Q: What does r2SCAN meta-GGA give for an H atom (neighbours In at 1.81 Å (which has 5 O), Zn at 1.81 Å (4 O); nearest O at 2.63 and 2.86 Å) at an O vacancy holding one H (charge 0; as H on metal; the missing O was bonded to 1 In, 1 Ga and 1 Zn; nearest metals Zn at 1.7 Å, In at 2.0 Å, Ga at 2.4 Å, Ga at 3.4 Å and Ga at 3.6 Å) in a-InGaZnO4 model prepared by cooling at 3 K/ps (remark: a learned potential made the glass; this form is never the stable one in HSE06)?
A: The net s spin on the atom (in its PAW sphere) is 0.002 electrons.